{"formula": "TiAlCu₃", "sg": "R-3m", "case": "R-3m ordering, 57% unlike pairs", "xc": "r²SCAN", "remark": "doubtful: a label or description may not fit the structure that was computed", "relative energy vs. the R3m ordering with 57% heteroatomic pairs [meV per atom]": -10.85}